Calculated properties

amorphous In-Zn-O with In:Zn = 1:3, O atom (bonded to 1 In and 3 Zn; 1.82 Å from the defect) at an O vacancy (charge +2; the missing O was bonded to 2 In and 2 Zn; nearest metals In at 1.6 Å, Zn at 2.8 Å, In at 2.8 Å, Zn at 3.2 Å and Zn at 3.2 Å) by LAK on r2SCAN geometries (remark: such values missed their lab check; a learned potential made the glass; includes a lasting rearrangement of the glass; the sign means little, as η is near 1) -> electric quadrupole coupling constant C_Q of the O-17 nucleus 3.91 MHz
a-InGaZnO4 at a low density of 4.75 g/cm³, O atom (bonded to 4 In; 2.57 Å from the defect) at an O vacancy holding two H (charge +2; as one H on metal and a hydroxyl; the missing O was bonded to 2 In and 1 Ga; nearest metals Ga at 1.7 Å, In at 2.0 Å, In at 2.3 Å, In at 3.6 Å and Zn at 4.6 Å) by LAK on r2SCAN geometries (remark: such values missed their lab check; a learned potential made the glass) -> electric quadrupole coupling constant C_Q of the O-17 nucleus 2.20 MHz
am-In2O3, O atom (neighbours In at 2.03 Å (which has 5 O), In at 2.19 Å (6 O), In at 2.21 Å (6 O), In at 2.22 Å (5 O); 2.58 Å from the defect) at an O vacancy (charge +2; the missing O was bonded to 4 In; nearest metals In at 1.9 Å, In at 2.3 Å, In at 2.6 Å, In at 2.8 Å and In at 3.0 Å) by LAK on r2SCAN geometries (remark: such values missed their lab check; a learned potential made the glass) -> electric quadrupole coupling constant C_Q of the O-17 nucleus 1.99 MHz, asymmetry parameter of the nuclear quadrupole interaction 0.44
amorphous In-Ga-Zn oxide (In:Ga:Zn = 4:2:3), O atom (bonded to 1 Ga and 2 Zn; 1.73 Å from the defect) at interstitial H (charge +1; as a hydroxyl; nearest metals Zn at 2.4 Å, Zn at 2.5 Å, Ga at 2.6 Å, In at 2.7 Å and In at 2.8 Å) by HSE06 on r2SCAN geometries (remark: such values missed their lab check; a learned potential made the glass) -> electric quadrupole coupling constant C_Q of the O-17 nucleus 4.95 MHz
amorphous In-Ga-Zn-O (In:Ga:Zn = 3:1:1), O atom (bonded to 2 In and 1 Zn; 2.73 Å from the defect) at an O vacancy holding one H (charge +1; as H on metal; the missing O was bonded to 2 In and 2 Zn; nearest metals Zn at 2.0 Å, In at 2.1 Å, In at 2.4 Å, Zn at 2.6 Å and Zn at 3.1 Å) by HSE06 on r2SCAN geometries (remark: such values missed their lab check; a learned potential made the glass) -> electric quadrupole coupling constant C_Q of the O-17 nucleus -3.18 MHz
amorphous In-Ga-Zn-O (In:Ga:Zn = 10:1:1), O atom (bonded to 4 In; 2.75 Å from the defect) at an O vacancy holding two H (charge +2; as one H on metal and a hydroxyl; the missing O was bonded to 4 In; nearest metals In at 2.1 Å, In at 2.2 Å, In at 2.3 Å, In at 2.3 Å and In at 3.4 Å) by LAK on r2SCAN geometries (remark: such values missed their lab check; a learned potential made the glass) -> electric quadrupole coupling constant C_Q of the O-17 nucleus -1.29 MHz
amorphous In-Ga-Zn oxide (In:Ga:Zn = 1:3:2), O atom (bonded to 2 Ga and 1 Zn; 3.01 Å from the defect) at an O vacancy holding two H (charge +2; as one H on metal and a hydroxyl; the missing O was bonded to 2 In, 1 Ga and 1 Zn; nearest metals Ga at 1.7 Å, In at 2.2 Å, Zn at 2.6 Å, In at 2.7 Å and Ga at 3.7 Å) by HSE06 on r2SCAN geometries (remark: such values missed their lab check; a learned potential made the glass; the sign means little, as η is near 1) -> electric quadrupole coupling constant C_Q of the O-17 nucleus 5.16 MHz
amorphous In-Ga-Zn-O (In:Ga:Zn = 2:1:1), O atom (bonded to 2 In and 1 Ga at 1.82 to 2.13 Å), defect-free quenched configuration #3 by LAK on r2SCAN geometries (remark: such values missed their lab check; a learned potential made the glass) -> electric quadrupole coupling constant C_Q of the O-17 nucleus 5.71 MHz
amorphous In-Ga-Zn oxide (In:Ga:Zn = 2:1:2), O atom (bonded to 3 In; 3.11 Å from the defect) at an O vacancy (charge 0; the missing O was bonded to 3 In and 1 Ga; nearest metals Ga at 1.6 Å, In at 1.9 Å, In at 2.4 Å, In at 2.4 Å and Ga at 3.5 Å) by LAK on r2SCAN geometries (remark: such values missed their lab check; a learned potential made the glass) -> electric quadrupole coupling constant C_Q of the O-17 nucleus 5.76 MHz
amorphous In-Ga-Zn-O (In:Ga:Zn = 2:2:1), O atom (bonded to 2 In and 1 Ga; 2.51 Å from the defect) at interstitial H (charge -1; as H on metal; nearest metals In at 1.9 Å, In at 2.0 Å, Ga at 2.8 Å, Ga at 3.0 Å and In at 3.3 Å) by r²SCAN (remark: such values missed their lab check; a learned potential made the glass; usually not the lowest form at this charge) -> electric quadrupole coupling constant C_Q of the O-17 nucleus 5.28 MHz, asymmetry parameter of the nuclear quadrupole interaction 0.07
amorphous In-Zn oxide (In:Zn = 1:2), O atom (neighbours Zn at 1.91 Å (which has 3 O), Zn at 1.92 Å (4 O), Zn at 2.05 Å (4 O), In at 2.13 Å (6 O); 2.56 Å from the defect) at an O vacancy holding one H (charge +1; as H on metal; the missing O was bonded to 2 In and 2 Zn; nearest metals Zn at 1.9 Å, In at 2.1 Å, In at 2.3 Å, Zn at 2.9 Å and Zn at 3.5 Å) by HSE06 on r2SCAN geometries (remark: such values missed their lab check; a learned potential made the glass; the sign means little, as η is near 1) -> electric quadrupole coupling constant C_Q of the O-17 nucleus -2.24 MHz, asymmetry parameter of the nuclear quadrupole interaction 0.82
amorphous In-Ga-Zn oxide (In:Ga:Zn = 4:1:1), O atom (bonded to 3 In; 1.87 Å from the defect) at interstitial H (charge -1; as a hydroxyl; nearest metals Ga at 2.3 Å, In at 2.4 Å, In at 2.6 Å, Zn at 2.7 Å and In at 2.7 Å) by r²SCAN (remark: such values missed their lab check; a learned potential made the glass; metals trap two of the electrons, and in HSE06 such forms are almost never as stable as charge +1) -> electric quadrupole coupling constant C_Q of the O-17 nucleus 3.57 MHz, asymmetry parameter of the nuclear quadrupole interaction 0.72
amorphous In-Zn-O with In:Zn = 1:1, O atom (bonded to 3 In and 1 Zn at 2.00 to 2.35 Å), defect-free quenched configuration #2 by r²SCAN (remark: such values missed their lab check; a learned potential made the glass) -> electric quadrupole coupling constant C_Q of the O-17 nucleus 1.92 MHz, asymmetry parameter of the nuclear quadrupole interaction 0.67
am-Ga2O3, O atom (neighbours Ga at 1.96 Å (which has 5 O), Ga at 1.97 Å (5 O), Ga at 2.01 Å (6 O); 2.62 Å from the defect) at interstitial H (charge -1; as H on metal; nearest metals Ga at 1.5 Å, Ga at 3.0 Å, Ga at 3.1 Å, Ga at 3.1 Å and Ga at 3.2 Å) by HSE06 on r2SCAN geometries (remark: such values missed their lab check; a learned potential made the glass; usually not the lowest form at this charge) -> electric quadrupole coupling constant C_Q of the O-17 nucleus 4.90 MHz, asymmetry parameter of the nuclear quadrupole interaction 0.32
amorphous In-Ga-O with In:Ga = 1:5, O atom (bonded to 3 Ga; 2.53 Å from the defect) at an O vacancy holding two H (charge 0; as two H on metals; the missing O was bonded to 3 Ga; nearest metals Ga at 2.0 Å, Ga at 2.0 Å, Ga at 2.5 Å, Ga at 3.2 Å and Ga at 3.6 Å) by r²SCAN (remark: such values missed their lab check; a learned potential made the glass) -> electric quadrupole coupling constant C_Q of the O-17 nucleus 5.37 MHz, asymmetry parameter of the nuclear quadrupole interaction 0.38
amorphous In-Ga-Zn-O (In:Ga:Zn = 1:1:2), O atom (bonded to 1 In, 1 Ga and 2 Zn; to 1 Ga and 3 Zn without the defect; 3.28 Å from the defect) at an O vacancy holding one H (charge +1; as H on metal; the missing O was bonded to 1 In, 1 Ga and 2 Zn; nearest metals Zn at 1.6 Å, In at 2.0 Å, Ga at 2.5 Å, Zn at 3.1 Å and Zn at 3.3 Å) by r²SCAN (remark: such values missed their lab check; a learned potential made the glass; includes a lasting rearrangement of the glass) -> electric quadrupole coupling constant C_Q of the O-17 nucleus -2.88 MHz, asymmetry parameter of the nuclear quadrupole interaction 0.65
amorphous In-Ga-Zn oxide (In:Ga:Zn = 1:1:4), O atom (bonded to 1 In, 1 Ga and 2 Zn; 3.73 Å from the defect) at an O vacancy (charge +2; the missing O was bonded to 2 In, 1 Ga and 1 Zn; nearest metals In at 1.9 Å, Zn at 2.0 Å, Ga at 2.4 Å, In at 2.6 Å and Zn at 3.2 Å) by LAK on r2SCAN geometries (remark: such values missed their lab check; a learned potential made the glass) -> electric quadrupole coupling constant C_Q of the O-17 nucleus 2.72 MHz
amorphous In-Ga-Zn-O (In:Ga:Zn = 3:1:2), O atom (bonded to 1 In, 2 Ga and 1 Zn; 3.76 Å from the defect) at interstitial H (charge +1; as a hydroxyl; nearest metals In at 2.6 Å, In at 2.7 Å, Ga at 2.9 Å, In at 3.0 Å and Ga at 3.1 Å) by LAK on r2SCAN geometries (remark: such values missed their lab check; a learned potential made the glass; the sign means little, as η is near 1) -> electric quadrupole coupling constant C_Q of the O-17 nucleus -2.95 MHz
amorphous In-Ga-Zn-O (In:Ga:Zn = 2:1:3), O atom (bonded to 1 In, 1 Ga and 2 Zn; 3.35 Å from the defect) at an O vacancy (charge 0; the missing O was bonded to 1 In, 1 Ga and 2 Zn; nearest metals Zn at 1.7 Å, In at 1.7 Å, Ga at 2.0 Å, Zn at 2.4 Å and Zn at 3.5 Å) by r²SCAN (remark: such values missed their lab check; a learned potential made the glass; it may ionize in a larger cell; includes a lasting rearrangement of the glass) -> electric quadrupole coupling constant C_Q of the O-17 nucleus -2.66 MHz, asymmetry parameter of the nuclear quadrupole interaction 0.87
amorphous In-Ga-O with In:Ga = 1:1, O atom (bonded to 4 In; 3.56 Å from the defect) at an O vacancy (charge +2; the missing O was bonded to 2 In and 1 Ga; nearest metals In at 2.1 Å, In at 2.4 Å, Ga at 2.6 Å, Ga at 3.6 Å and In at 3.7 Å) by LAK on r2SCAN geometries (remark: such values missed their lab check; a learned potential made the glass; includes a lasting rearrangement of the glass) -> electric quadrupole coupling constant C_Q of the O-17 nucleus -2.69 MHz
amorphous Ga-Zn-O with Ga:Zn = 1:2, O atom (bonded to 1 Ga and 3 Zn; 3.66 Å from the defect) at an O vacancy holding one H (charge -1; as H on metal; the missing O was bonded to 4 Zn; nearest metals Zn at 1.6 Å, Zn at 1.8 Å, Zn at 1.9 Å, Zn at 2.1 Å and Zn at 2.9 Å) by HSE06 on r2SCAN geometries (remark: such values missed their lab check; a learned potential made the glass; it may ionize in a larger cell; metals trap two of the electrons, and in HSE06 such forms are almost never as stable as charge +1) -> electric quadrupole coupling constant C_Q of the O-17 nucleus -3.96 MHz
amorphous In-Ga-O with In:Ga = 3:1, O atom (bonded to 1 In and 2 Ga; 2.72 Å from the defect) at interstitial H (charge -1; as H on metal; nearest metals Ga at 1.5 Å, Ga at 3.0 Å, In at 3.0 Å, Ga at 3.1 Å and Ga at 3.2 Å) by r²SCAN (remark: such values missed their lab check; a learned potential made the glass; usually not the lowest form at this charge) -> electric quadrupole coupling constant C_Q of the O-17 nucleus 4.30 MHz, asymmetry parameter of the nuclear quadrupole interaction 0.69
amorphous In-Ga-Zn oxide (In:Ga:Zn = 5:1:3), O atom (bonded to 4 In; 3.02 Å from the defect) at an O vacancy (charge +2; the missing O was bonded to 2 In and 1 Zn; nearest metals Zn at 2.2 Å, In at 2.3 Å, In at 2.7 Å, Zn at 3.2 Å and In at 3.3 Å) by r²SCAN (remark: such values missed their lab check; a learned potential made the glass) -> electric quadrupole coupling constant C_Q of the O-17 nucleus -3.18 MHz, asymmetry parameter of the nuclear quadrupole interaction 0.42